Compound	Symmetry	System	Theory	Remark	Result
AlClF2* → AlClF* + F* on Al/Rh-terminated RhAl(110)	-	-	optB88-vdW//rev-vdW-DF2	this method puts whole depositions too far uphill	reaction energy (each species adsorbed separately) 0.51 eV
Br-atom loss on electron ionization of gaseous SiH2Br (products: SiH2⁺ + Br + 2 e⁻)	-	-	r2SCAN-D4//ωB97X-D3(BJ)	not checked against measurements	thermochemical threshold energy at 0 K 12.27 eV
PbTe	#225	coherent (111) twin boundary with cations at the boundary plane	r²SCAN	not checked against measurements	fault energy 211 mJ/m²
[010] symmetric tilt grain boundary with (101) boundary plane in C11b MoSi2	-	-	RPBE	not checked against measurements	grain boundary energy 0.603 J/m²
polar dissociation of an isolated Ru(CO)(PF3) molecule to Ru(CO)⁺ and PF3⁻ by electron impact	-	-	ωB97M-V//ωB97X-D3(BJ)	not checked against measurements; unsure, as CCSD(T) disagrees; a ground state's spin is unsure	thermochemical threshold energy at 0 K 9.26 eV
anatase TiO2 with 1 Sn for Ti in 8 formula units	-	(101) film at -2% biaxial strain, space group Cm	PBEsol	not checked against measurements	lowest zone-center optical phonon (24-atom cell, no LO-TO splitting) 53 cm-1; highest zone-center optical phonon (24-atom cell, no LO-TO splitting) 827 cm-1
self-trapped holes (a peroxide at charge +2) in amorphous InGaZnO4 of low density (5.53 g/cm³)	-	on atoms within a few Å of an O site at the top of the valence band, originally bonded to Zn at 1.89 Å, Zn at 1.91 Å, In at 2.13 Å	HISS	a learned potential made the glass; not checked against measurements, and a related check on crystals missed; a single hole may be bound too weakly; one site in one model	effective correlation energy U 0.20 eV
wurtzite AlN with 8.33% In on the cation sublattice	-	(0001) film at +3% biaxial strain, one quasi-random Al44In4N48 cell, lowest unconstrained path found for polarization reversal in 48 formula units	HSE06 on r2SCAN+rVV10 geometries	not checked against measurements	switching barrier 75.8 meV per formula unit
α-Al2O3	-	Fe incorporated on the Al sublattice, net spin 4 μB at charge -1 and 3 μB at charge -2	HISS	such values missed their lab check	relaxation energy (charge -1, from the geometry of charge -2) 1.23 eV; Huang Rhys factor (charge -1, from the geometry of charge -2) 18; effective phonon energy (charge -1, along the -1/-2 configuration coordinate) 57 meV; relaxation energy (charge -2, from the geometry of charge -1) 1.20 eV; Huang Rhys factor (charge -2, from the geometry of charge -1) 19; effective phonon energy (charge -2, along the -1/-2 configuration coordinate) 54 meV
the gas-phase ion-pair formation e⁻ + PhSH → Ph⁺ + SH⁻ + e⁻	-	parent molecule: benzenethiol	CCSD(T)//ωB97X-D3(BJ)	not checked against measurements	thermochemical threshold energy at 0 K 9.70 eV
Si	#227	Si vacancy in the core of an undissociated 60° dislocation, Burgers vector 1/2⟨110⟩, line along ⟨110⟩, glide plane (111), core structure: glide set, with a 5/7 ring and its core atoms paired along the line, one defect per 15.4 Å of line	r²SCAN	this method missed its lab check; the clean dislocation would itself be charged	binding energy to the dislocation (positive if they attract, charge 0) 3.44 eV
α-cristobalite SiO2(101) with 4.9 single silanols per nm²	-	band of the antisymmetric N-C stretch of CH3 bonded to N (mixed with the skeletal bend at Si bonded to C, two N and O; the higher in wavenumber of 2 such; one mode per cell) at the reacting site after the step O-H* + SiMe2(NMe2)2 → O-SiMe(NMe2)2* + CH4, 1.6 nm² cell	PBEsol	the product may have lower forms	mean length of the stretching bonds 1.444 Å
regular Zn-O bond near the a-HfO2/a-InGaZn4O7 interface	-	1.9 Å into the amorphous InGaZn4O7 from interface 2, total charge 0, reaction: among the atoms of Zn-O + HF, a step that breaks Zn-O, Zn-F, O-Hf, Hf-O and O-H and forms Zn-F, O-Hf, O-H and Hf-O	r2SCAN+rVV10	one path at one site in one model; may include a change elsewhere in the stack; an end point may not be fully relaxed; not checked against measurements	energy of the initial state relative to the neutral site alone and HF in the gas -1.43 eV; energy of the final state relative to the neutral site alone and HF in the gas -1.03 eV
Al–ligand bond cleavage in Al(N(CH3)3)* to give Al* + N(CH3)3* on Cu(111)	-	-	optB88-vdW//rev-vdW-DF2	this method puts whole depositions too far uphill	reaction energy (each species adsorbed separately) 0.35 eV
wurtzite AlN with 16.7% Fe on the cation sublattice	-	stress-free, one quasi-random Al40Fe8N48 cell	HSE06	the same calculation in r2SCAN+rVV10 missed its lab check; an electronic state is unsure	optical permittivity perpendicular to c 4.65; optical permittivity along c 4.88
monoclinic HfO2	P21/c	V on Hf's site, charge +1, no free-carrier scattering, 1e20 defects/cm³	r2SCAN + T-matrix and Boltzmann transport	this method missed its lab check on dopants that give free carriers; the defect's scattering is probably a little low; the host's anharmonic force constants fit less well than usual	mean phonon-defect scattering rate (1.5 THz) 4.6 ns⁻¹; mean phonon-defect scattering rate (2 THz) 16 ns⁻¹; mean phonon-defect scattering rate (3 THz) 51 ns⁻¹; mean phonon-defect scattering rate (4 THz) 62 ns⁻¹; mean phonon-defect scattering rate (6 THz) 85 ns⁻¹; mean phonon-defect scattering rate (8 THz) 140 ns⁻¹
β-Ga2O3	-	O–Ge defect pair (O_i–Ge_Ga), in its lowest form at each charge	DD-r2SCAN	the pair may not be bound; the supercell may bias an open shell's anisotropy; not checked against measurements	slope of the formation energy with tensile biaxial strain in the (001) plane (charge +2, Fermi level at the valence band top) -128 meV/%; slope of the formation energy with tensile strain under uniaxial stress along [100] (charge +2, Fermi level at the valence band top) -17 meV/%
Ga–O bond cleavage in the gallium silicate cluster model [Ga(OH)3–OSi(OH)3]⁻ by aqueous HCl	-	3 further explicit waters, etchant at 1 mol/L, its parts already together, a path on which the metal first binds the new group	ωB97M-V/C-PCM//B3LYP-D4	this method missed its lab check; the change with temperature is unreliable; the metal has fewer neighbors than in many solids, so may react far more easily than its film; the metal may hold too few waters; ωB97M-V's barriers on metals are below measured ones; forms with a further bridge, which can be much lower, were left out	log10 of the Eyring rate per bond in s⁻¹ (80 °C, 1 mol/L of preassociated etchant) 7.0
titanium-doped tetragonal-phase ZrO2 (P42/nmc), doping level 6.25% of cation sites	-	clamped to the polar phase's (111) plane at +3% biaxial strain, in its own lowest orientation, one quasi-random Zr30Ti2O64 cell	r2SCAN+rVV10	the tetragonal cell is distorted, and is tetragonal only on average	effective coordination number of Ti 5.0; mean bond length of Ti 1.936 Å; effective coordination number of Zr 6.2; mean bond length of Zr 2.137 Å; effective coordination number of O 3.1; mean bond length of O 2.121 Å
zinc-blende InAs	#216	Co incorporated on the In sublattice, with the pure elements as reservoirs	rev-vdW-DF2 with HSE06 band edges	not checked against measurements	formation energy with Fermi level in mid gap 1.75 eV; most stable charge with Fermi level in mid gap -1 e
gaseous SbHCl	-	name: chlorohydridoantimony	binary-encounter-Bethe (BEB) theory on Hartree-Fock orbitals with an ωB97M-V threshold	not checked against measurements	total electron-impact ionization cross section at 70 eV 8.25 Å²; total electron-impact ionization cross section at 100 eV 7.62 Å²; total electron-impact ionization cross section at 200 eV 5.60 Å²; total electron-impact ionization cross section at 500 eV 3.09 Å²; total electron-impact ionization cross section at 1000 eV 1.83 Å²
solid W(C3H5N)(MeCN)Cl4 (C3H5N has SMILES C=CC[N-2])	-	molecular crystal, space group P21, 2 formula units per primitive cell, an ordered model of a disordered crystal	rev-vdW-DF2	this method missed its lab check on differences between like compounds; melting and decomposition are ignored; this method overstates metal-organics' vapor pressures, on average over tenfold; a free molecule has an imaginary mode; this functional's sublimation energies depend on the pseudopotentials	log10 of the vapor pressure in Pa (25 °C) -5.6; log10 of the vapor pressure in Pa (125 °C) 0.3; log10 of the vapor pressure in Pa (175 °C) 2.2; log10 of the vapor pressure in Pa (225 °C) 3.7; sublimation temperature at a vapor pressure of 1 Torr 446 K
the gas-phase dissociation Rh(CO)3(NO)⁻ → Rh(CO)3 + NO⁻	-	-	ωB97M-V//ωB97X-D3(BJ)	not checked against measurements; the double hybrid and the other functionals disagree	dissociation energy at 0 K 2.56 eV
Ba3Hf2O7 member of the Ruddlesden-Popper homologous series	-	stress-free, space group I4/mmm, the ideal Ruddlesden-Popper cell's axes a ≤ b	PBEsol	the same calculation in PBEsol on the r2SCAN+rVV10 structure missed its lab check	optical permittivity along a 4.52; optical permittivity along b 4.52; optical permittivity along c 4.58